- the first intermediate in the aqueous cleavage of the Ga-O bond of Ga(OH)2(H2O)-OGa(OH)2(H2O) (a cluster model of Ga2O3) by H2O2 (keeping its O-O bond), 3 further explicit waters, etchant at 1 mol/L, a path on which the metal first binds the new group; at this point: with the bond whole and a new group other than water on the metal: ωB97M-V/SMD//B3LYP-D4 Ga-O Wiberg bond order (bond to the leaving group) 0.46
- amorphous In-Ga mixed oxide with a molar In-to-Ga ratio of 1:2, O atom (bonded to 1 In and 2 Ga; 2.55 Å from the defect) at interstitial H (charge +1; as a hydroxyl; nearest metals Ga at 2.2 Å, Ga at 2.4 Å, Ga at 2.7 Å, Ga at 2.7 Å and Ga at 2.8 Å): r²SCAN (remark: such values missed their lab check; a learned potential made the glass; includes a lasting rearrangement of the glass) quadrupole coupling C_Q of ¹⁷O 5.25 MHz, field-gradient asymmetry η 0.54
- monoclinic HfO2 (P21/c), La on Hf's site next to interstitial H, charge 0: r²SCAN Bader charge of O (one atom 1.3 Å from the defect's centre) -1.34 e, Bader charge of O (one atom 2.0 Å from the defect's centre) -1.34 e, Bader charge of O (one atom 2.2 Å from the defect's centre) -1.29 e, Bader charge of O (one atom 2.3 Å from the defect's centre) -1.35 e, Bader charge of O (one atom 2.6 Å from the defect's centre) -1.32 e, Bader charge of Hf (one atom 2.6 Å from the defect's centre) 2.62 e
- added nitrogen atom in amorphous Ir45Ta55, in equilibrium with ideal N2(g), most favorable site 50% filled, mean across cells: r²SCAN (remark: not checked against measurements; a learned potential made the glass) log10 of the gas pressure in bar (25 °C) -79.4, log10 of the gas pressure in bar (100 °C) -61.6, log10 of the gas pressure in bar (400 °C) -30.2
- hydroxylated (0001) slab of hexagonal La2O3 (OH coverage: 10.0 nm⁻²), surface O atom (bonded to 4 La; 3.4 Å below the adsorbate-free surface's top heavy atom) beside reacted ClF3 (split into ClF2 (on La) and F (on La)), coverage 0.83 × 10¹⁴ cm⁻²: r²SCAN on r²SCAN+rVV10 geometries (remark: one of several forms of this termination; the surface is metastable, as it has a lower form; other products may be lower) Bader charge of O (ground state) -1.40 e
- process HF + Si(OH)3(OSc(OH)2(H2O)) → Si(OH)4 + ScF(OH)2(H2O) in the aqueous phase, in pure water, 1 M undissociated molecules, continuum solvation only: ωB97M-V/SMD//B3LYP-D4 (remark: checked against only a few measurements; the continuum hydrates HF too weakly) Gibbs energy of reaction at 25 °C -47.8 kJ/mol, electronic energy of reaction -34.9 kJ/mol
- O transfer from RhO(cod)* to the Rh(100) surface, forming Rh(cod)*, cod: 1,5-cyclooctadiene: harmonic transition-state theory on r²SCAN+rVV10//rev-vdW-DF2 (remark: the same calculation in rev-vdW-DF2 missed its lab check on barriers; the saddle has no imaginary mode on a rigid slab) log10 of the forward rate constant in s⁻¹ (200 °C) 11.2, log10 of the forward rate constant in s⁻¹ (300 °C) 11.5, log10 of the forward rate constant in s⁻¹ (400 °C) 11.8, log10 of the backward rate constant in s⁻¹ (300 °C, per site at unit coverages) 10.3
- gas-phase dissociative electron attachment e⁻ + Cu(nacnac)(CNMe) → Cu(CNMe)⁻ (as loosely held pieces) + nacnac, CNMe: methyl isocyanide, nacnac: N,N'-dimethyl-2,4-pentanediiminato: PBE0-D3(BJ)//ωB97X-D3(BJ) (remark: not checked against measurements) thermochemical threshold energy at 0 K 3.39 eV
- aqueous HF2⁻-induced Si–Si bond cleavage in SiF3–SiH2CH3, a cluster model for Si:C, 3 additional explicit H₂O, etchant at 1 mol L⁻¹, associative reaction path: ωB97M-V/SMD//B3LYP-D4 (remark: this method missed its lab check) electronic energy of the first transition state relative to the separated reactants (Si-F forms) -38.9 kJ/mol, electronic energy of the first intermediate relative to the separated reactants (adduct) -73.2 kJ/mol, electronic energy of the second transition state relative to the separated reactants (Si-F forms and H transfer) -52.3 kJ/mol, electronic energy of the second intermediate relative to the separated reactants (adduct) -67.9 kJ/mol, electronic energy of the third transition state relative to the separated reactants (Si-Si breaks and 2 H transfers) 8.2 kJ/mol, electronic energy of the product complex relative to the separated reactants -223.8 kJ/mol
- pristine GaN (10-10) facet, C atom (in C5HF6O2; bonded to O and 2 C, and to N of the surface) of reacted hexafluoroacetylacetone (enol) (split into C5HF6O2 (on Ga and N) and H (on N)), coverage 1.01 × 10¹⁴ cm⁻²: PBEsol ΔSCF on r²SCAN+rVV10 geometries (remark: not checked against measurements; other products may be lower) core-level C 1s binding-energy shift (relative to C bonded to O and 2 C in gaseous Hhfac, 1.23, 1.43 and 1.54 Å from its heavy neighbours) -1.75 eV
- Ag in place of one Ti atom 4.5 Å below the Si-terminated C49-TiSi2(021) surface, axes a < c < b: RPBE on rescaled rev-vdW-DF2 geometries (remark: the same calculation in rev-vdW-DF2 missed its lab check on pure metals; the real surface would probably be partly covered by its own adatoms) substitution energy (Ag taken from solid Ag, Ti returned to solid Ti) 4.07 eV
- HfSiO4 (I41/amd), Sb on Hf's site, charge -2, spin 1/2, about D2d symmetry, nucleus: O with 1 Si at 1.61 Å, 1 Hf at 2.13 Å and 1 Sb at 2.25 Å, 2.25 Å from the atom with the most spin, mean of 4 alike: HSE06 (remark: this charge is never the stable one) isotropic ¹⁷O hyperfine coupling a -6.08 MHz, axial ¹⁷O hyperfine coupling b (A∥ = a + 2b) -1.01 MHz, quadrupole coupling eQVzz/h of ¹⁷O -3.02 MHz, field-gradient asymmetry η 0.80, net spin on the atom (in its Voronoi cell) 0.019 electrons, net s spin on the atom (in its PAW sphere) 0.001 electrons